Calculated properties

compound	symmetry	functional	remark	result
monoclinic BiSnBS4	P21	r2SCAN+rVV10	-	bulk over shear modulus 1.68; longitudinal sound speed 2.97 km/s; transverse sound speed 1.71 km/s; mean sound speed 1.90 km/s; Debye temperature 198 K; minimum lattice thermal conductivity 0.44 W/(m K)
orthorhombic NiIr2Zn8	Immm	r²SCAN	-	reflectance (450 nm) 51 %; reflectance (550 nm) 57 %; reflectance (633 nm) 59 %; reflectance (650 nm) 60 %
trigonal TaNbCSe2	P3m1	r2SCAN+rVV10	-	reflectance (450 nm) 37 %; reflectance (550 nm) 34 %; reflectance (633 nm) 42 %; reflectance (650 nm) 45 %
Hg(HF2)2	Fddd	r²SCAN	-	r2SCAN gap without the coupling 3.31 eV
rhombohedral Na4ScIn3S8	R-3m	r²SCAN	-	electrons per atom (filled shells, Sc 3d) 1.5; electrons per atom (filled shells, In 5s) 0.9; band centre from the valence band top (filled shells, In 5s) -5.54 eV; electrons per atom (filled shells, In 5p) 1.6; electrons per atom (filled shells, S 3p) 4.9; band centre from the valence band top (filled shells, S 3p) -1.60 eV
monoclinic KNa3Ag2Sb2	Pm	r2SCAN+rVV10 shifted to the HSE06 gap	-	computed onset above band gap 0.43 eV; onset of direct absorption at 10 per μm 1.80 eV; direct absorption at 589 nm 26 per μm; efficiency of an ideal solar cell 0.5 μm thick by direct absorption 20.9 %
triclinic Zr7O11N2	P1	r²SCAN	-	mean Bader basin volume (Zr) 10.1 Å³; mean Bader basin volume (O) 12.3 Å³; mean Bader basin volume (N) 14.4 Å³
orthorhombic ScCu5Zn7	Imm2	r²SCAN	-	mean Bader basin volume (Sc) 11.8 Å³; mean Bader basin volume (Cu) 13.2 Å³; mean Bader basin volume (Zn) 14.2 Å³
orthorhombic Rb2Mg3GeAs4	C222	r2SCAN+rVV10	-	mean Bader charge (Rb) 0.79 e; mean Bader charge (Mg) 1.59 e; mean Bader charge (Ge) 0.31 e; mean Bader charge (As) -1.67 e
triclinic C6H18AsCl2NSi2	P-1	r2SCAN+rVV10	-	formation energy -0.33 eV/atom
Cs2Na3InO4	P21/c	r²SCAN	-	hole mass (at 2° from c) 1.9 m_e; hole mass (at 2° from the normal to the bc plane) 16 m_e
trigonal CsNiRuBr6	P312	r2SCAN+U+rVV10	-	magnetic moment 0.00 μB/atom
rhombohedral Sr2LaZn9	R-3m	r²SCAN	-	nearest neighbours (Zn–Zn) 2.61 Å; nearest neighbours (La–Zn) 3.23 Å; nearest neighbours (Sr–Zn) 3.27 Å
hexagonal MgNi4B	P6/mmm	r²SCAN	-	formation energy -0.17 eV/atom
monoclinic La5Ag	Cm	r²SCAN	-	nearest neighbours (La–Ag) 3.20 Å; nearest neighbours (La–La) 3.58 Å
Fr2CuAmCl6	Fm-3m	r2SCAN+rVV10	One compound that might be among its lowest competing phases, Fr3Am5Cl18 (structure by analogy, space group P-6, with 26 atoms in its primitive cell), went uncalculated, so the energy above the hull may be too low	energy above hull 1 meV/atom
orthorhombic Y3Pd2Ga9	Immm	r²SCAN	-	mean Bader basin volume (Y) 15.8 Å³; mean Bader basin volume (Pd) 20.0 Å³; mean Bader basin volume (Ga) 18.2 Å³
tetragonal EuRu2Si2	I4/mmm	r²SCAN	-	plasma frequency 3.06 eV; rms Fermi velocity 3.20 ×10⁵ m/s; resistivity times mean free path 19.1 ×10⁻¹⁶ Ω m²; lowest plasma frequency 2.99 eV; highest plasma frequency 3.10 eV; resistivity times mean free path along best axis 18.8 ×10⁻¹⁶ Ω m²
cubic La6Sn2CN	Fm-3m	r²SCAN	-	states at the Fermi level 0.56 per eV per atom
orthorhombic V12RhAl3	Pmmm	r²SCAN	-	plasma frequency 2.26 eV; rms Fermi velocity 1.49 ×10⁵ m/s; resistivity times mean free path 15.4 ×10⁻¹⁶ Ω m²; lowest plasma frequency 2.09 eV; highest plasma frequency 2.35 eV; resistivity times mean free path along best axis 14.0 ×10⁻¹⁶ Ω m²
orthorhombic La2YGa	Cmcm	r²SCAN	-	elastic constant (C11) 59.7 GPa; elastic constant (C12) 26.1 GPa; elastic constant (C13) 24.8 GPa; elastic constant (C22) 38.1 GPa; elastic constant (C23) 23.1 GPa; elastic constant (C33) 59.0 GPa
tetragonal TiTaSi2Sb2	P4mm	r²SCAN	metallic, and in good metals electrons carry most of the heat	bulk over shear modulus 1.27; longitudinal sound speed 5.76 km/s; transverse sound speed 3.57 km/s; mean sound speed 3.93 km/s; Debye temperature 447 K; minimum lattice thermal conductivity 1.0 W/(m K)
Sc3MgO	Cmmm	r²SCAN	-	elastic constant (C44) 76.3 GPa; elastic constant (C55) 76.2 GPa; elastic constant (C66) 36.7 GPa
orthorhombic Y6Ag5In	Cmmm	r²SCAN	-	states at the Fermi level 0.55 per eV per atom